Computed values

Calculations on trigonal In4Se3S (P3m1, No. 156) with PET-OMat-S+D3(BJ) (machine-learned potential) (remark: without LO-TO splitting) yield a highest zone-center phonon of 258 cm-1.
With DFT (PBEsol), we obtain for rocksalt AgCl (Fm-3m, No. 225) an electron effective mass of 0.25 m_e. In the lab, it shows an electron mass of 0.41 m_e (polaron).
With PET-OMAD-S (machine-learned potential), we obtain for GaAlSb2 (P3m1) (-1.5% biaxial strain in the (10-10) plane) a volume of 28.3 Å³/atom.
With DFT (PBEsol), we obtain for Fe7Co (Im-3m) (+1% biaxial strain in the (001) plane) a magnetic moment of 2.22 μB/atom.
Calculations on trigonal Zr4Nb2C3N3 (P3m1, No. 156) with DFT (PBEsol) yield a density of states within about 0.4 eV of the Fermi level of 0.300 states/eV per atom and an energy relative to the P-3m1 order with 33% unlike pairs of 0.795 meV/atom.
Calculations on tetragonal MgHgZn2Te4 (P-4m2, No. 115) (-2.25% [100] uniaxial strain) with DFT (PBE) yield a lattice constant c of 12.99 Å, a density of 5.592 g/cm³, a mean distance to the nearest neighbour of 2.719 Å, a shortest distance from Zn to its first shell of neighbours of 2.675 Å, a longest distance from Zn to its first shell of neighbours of 2.701 Å and a mean transverse strain of 0.656 %.
Calculations on HgZn3S4 (P3m1) (+1.5% biaxial strain in the (0001) plane, other dimensions held) with Stillinger-Weber (force field) yield an energy relative to the unstrained cell of 5.613 meV/atom and a mean in-plane stress, positive in tension of 2.832 GPa.
With DFT (PBE), we obtain for orthorhombic CsRbFe4As4 (Cmmm, No. 65) (-3.6% isotropic strain within the (100) plane) a volume of 20.4 Å³/atom.
Calculations on monoclinic Sc2HfGeO7 (Cm, No. 8) (pressurized to 5 GPa) with MACE-MPA-0 (machine-learned potential) yield a volume of 11.4 Å³/atom.
Calculations on rhombohedral RuRhCo2 (R-3m, No. 166) with DFT (PBEsol) yield a density of 11.13 g/cm³, a mean distance to the nearest neighbour of 2.541 Å, a lattice constant a of 2.590 Å, a lattice constant c of 24.79 Å and a mean distance from the Ru site to its 12 nearest neighbours of 2.561 Å.
With rev-vdW-DF2, we obtain for trigonal InAl3B2N6 (P3m1, No. 156) a calculated band gap of 0.98 eV.
With PBE0, we obtain for w-AlN (-2% [0001] uniaxial strain) a calculated smallest direct gap of 6.250 eV. As measured, unstrained AlN (wurtzite, P63mc) has a band gap of 6.2 eV (298 K).